* a single Ru adatom at an A step (with a square microfacet), with Cu in every third site of its edge, of Ru(0001): transition-state theory on RPBE with PBEsol's prefactor (remark: the same calculation in r2SCAN+rVV10 missed its lab check on barriers; the added element's arrangement is assumed; the prefactor is assumed, and may be tenfold off) rate per path of descending the step by exchange (25 °C) 30000 s⁻¹, rate per path of descending the step by exchange (100 °C) 1.2e+06 s⁻¹, rate per path of descending the step by exchange (250 °C) 8.6e+07 s⁻¹, rate per path of descending the step by exchange (400 °C) 9.1e+08 s⁻¹